First-principles data

GaAs (gallium arsenide), Pt_{Ga} center, defect charge of +1 | PBEsol (remark: rough, as its electronic state depends on the k-points; the force constants are rough; sensitive to a small gap between the defect's levels) | on-site force constant of Pt (softest direction) 10.7 eV/Å² | on-site force constant of Pt (intermediate direction) 12.3 eV/Å² | on-site force constant of Pt (stiffest direction) 13.7 eV/Å²
hydroxylated m-HfO₂(1̄11) with 2.3 terminal and 2.3 bridging OH groups per nm², band of the O-H stretch of hydrogen-bonded OH bonded to two Hf (the higher in wavenumber of 2 such; one mode per cell) at the reacting site after the step O-H* + O-Hf(OH)3* → (O)2Hf(OH)2* + H2O (earlier: HfCl4 binds at O-H and loses Cl as HCl, then H2O replaces the grafted group's Cl with OH, releasing HCl (three times)), in-plane cell area of 1.3 nm² | PBEsol (remark: the product may have lower forms) | mean length of the stretching bonds 0.997 Å
AlN (aluminum nitride), Au_{Al} center, charge +2, spin 1, about C3v symmetry, nucleus: Al with 4 N at 1.86 to 1.89 Å, 1.89 Å from the atom with the most spin, mean of 6 alike | r2SCAN on HSE06 geometries (remark: the isotropic part lacks core polarization) | isotropic ²⁷Al hyperfine coupling a -4.58 MHz | axial ²⁷Al hyperfine coupling b (A∥ = a + 2b) 0.84 MHz
elementary step Al(CH₃)ClF* → AlClF* + CH₃* on RuAl(110) with mixed Al/Ru termination | r2SCAN+rVV10//rev-vdW-DF2 (remark: this method puts whole depositions too far uphill; the slab's lower magnetic state isn't used) | reaction energy (each species adsorbed separately) -0.13 eV
initially clean Al(100) surface with F at a coverage of 3.1 × 10¹⁴ cm⁻², recoil ejection of F from the surface, outermost F atom with 1 F-Al bond to the surface, 8.192 eV recoil along the outward surface normal, 1.27 nm² cell, 0 K, single trajectory | r2SCAN molecular dynamics | greatest force pulling the F back 4.67 eV/Å | rise of the F at the greatest force 0.45 Å | angle of its flight from the normal (as the F comes clear) 5 degrees | kinetic energy of its lateral motion (as the F comes clear) 0.01 eV | kinetic energy of the slab (as the F comes clear) 0.55 eV | largest displacement in the slab (as the F comes clear) 0.62 Å
amorphous gallium zinc oxide with an atomic Ga:Zn ratio of 5:1, Ga atom (bonded to 5 O; to 4 O without the defect; 3.61 Å from the defect) at interstitial H (charge +1; as a hydroxyl; nearest metals Ga at 2.3 Å, Ga at 2.4 Å, Ga at 2.7 Å, Ga at 2.9 Å and Ga at 3.1 Å) | r2SCAN (remark: not checked against measurements; a learned potential made the glass; without the cell's charged background, about 0.2 eV higher per unit of positive charge; with the core hole its sign may differ) | initial-state Ga 1s binding-energy shift (relative to its element's mean in the defect-free film) 0.21 eV | initial-state Ga 1s binding-energy shift (relative to the same atom without the defect) -0.04 eV
a free-standing (100) film of 6 cation layers cut from polar orthorhombic (Pca21) HfO2, polar axis c, 1×2 cell, bare, doped with 2 In for Hf and 1 O vacancy per 51 Å² cell, dopants in the outermost cation layer | one-shot HSE06 on r2SCAN+rVV10 orbitals and geometries (remark: not checked against measurements; the doped film is only metastable) | solution energy (taking up bixbyite In2O3 and giving off monoclinic HfO2) 0.165 eV per In
GaN (gallium nitride), Ca_{Ga}-P_{N} complex, net magnetization 0 μB (q = +3), 1 μB (q = +2), metastable geometry for q = +3 | DD-r2SCAN (remark: it has rearranged away from the named sites; one charge is never the lowest (negative U); the same atoms are lower as another defect; such values missed their lab check) | emission width at 0 K (electron capture at charge +3) 0.39 eV
the transition state for diffusion of N into the Ni/Si-terminated NiSi(010) surface, axes b < a < c, the most weakly bound atom of an adsorbed layer of 5.2 N atoms/nm² (3 per cell), with the others left on the surface, between its most stable site up to 2.15 Å deep and that 2.15 to 4.3 Å deep | rev-vdW-DF2 | vibrational frequency of N in the fixed host (lower of two modes across the path) 540 cm⁻¹ | vibrational frequency of N in the fixed host (higher of two modes across the path) 711 cm⁻¹
TiSi₂ (titanium disilicide) (Cmcm, no. 63), solute Li atoms, Δμi ≤ 0 and vacancy E_f ≥ 0 as the only bounds on the rich limits, no limits from other compounds | optB86b-vdW on r2SCAN geometries (remark: the same calculation in r2SCAN missed its lab check) | equilibrium activation energy of diffusion by Si vacancies, from its most stable site (Ti-rich) 0.82 eV | equilibrium activation energy of diffusion by Si vacancies, from its most stable site (Si-rich) 1.67 eV
HfZrO₄ (HZO) (Pc, no. 7), C_{O}-Y_{Zr} complex, polar orthorhombic phase, Hf and Zr in alternate (001) planes, charge +2, spin 1/2, on the O site with 2 Hf and 2 Zr at a mean 2.19 Å, about C1 symmetry, nucleus: Hf with 7 O at 2.03 to 2.27 Å, 3.23 Å from the atom with the most spin | PBEsol on HSE06 geometries (remark: the isotropic part lacks core polarization) | isotropic ¹⁷⁷Hf hyperfine coupling a 32.8 MHz | axial ¹⁷⁷Hf hyperfine coupling b (A∥ = a + 2b) 2.10 MHz
α-cristobalite SiO2(101) with 4.9 single silanols per nm², band of the O-H stretch of weakly hydrogen-bonded OH bonded to Si (the 3rd highest in wavenumber of 3 such; one mode per cell) at the reacting site after the step O-H* + HfI4 → O-HfI3* + HI, 1.6 nm² cell | HSE06-D3(BJ) (remark: the product may have lower forms) | mean length of the stretching bonds 0.966 Å
MgZnO₂, Pmc2₁ phase, with 6.25% of Mg replaced by Hf (1.3 × 10^21 cm^-3), ordered alloy phase, periodic dopants in the neutral charge state, undoped r2SCAN lattice vectors, spin-orbit effects omitted | LAK on r2SCAN geometries (remark: the same calculation in HSE06 missed its lab check) | rise of the absorption edge (undoped host with as many electrons in rigid bands) 1.577 eV | optical effective mass (undoped host with as many electrons in rigid bands) 0.596 m_e | unscreened plasma energy (undoped host with as many electrons in rigid bands) 2.47 eV
rock-salt AlN co-doped with 2.08 at.% Li and 4.17 at.% Ti (cation basis), stress-free, Al₄₅Ti₂LiN₄₈ SQS supercell, one configuration | r2SCAN (remark: the same calculation in r2SCAN+rVV10 missed its lab check) | energy relative to the wurtzite phase 289.9 meV per formula unit
wurtzite Al₀.₆₇Sc₀.₃₃N(0001) film sandwiched between Ti-terminated TiN(111) electrodes under short-circuit conditions, 8 cation planes thick, ordered alloy with zigzag chains of the rarer cation, rock-salt TiN strained to fit the film, abrupt single-domain model, with Sc in place of all the outermost cations at its top interface, polarized away from the top interface, planes counted from the interface that the polarization points away from | r2SCAN+rVV10 (remark: not checked against measurements; the electrode is strained by up to 5.6%) | density of states at the Fermi level in cation plane 7 0.0057 per eV per cation | density of states at the Fermi level in cation plane 8 0.019 per eV per cation
sodium in place of an ruthenium atom in amorphous Ru₇₀Ta₃₀, averaged over sites | RPBE on r2SCAN geometries (remark: not checked against measurements; a learned potential made the glass) | substitution energy (against bulk Na and bulk Ru) 2.80 eV